{"formula": "AuInTe2 (11-20) surface", "sg": "P3m1", "case": "film 9.3 angstroms in thickness", "xc": "PBE", "EA [eV]": 4.1}
{"formula": "hexagonal close-packed Y (0001) surface", "case": "film 13.9 angstroms in thickness", "xc": "PBEsol", "density of states within about 0.2 eV of the Fermi energy [states/eV per atom]": 2.320}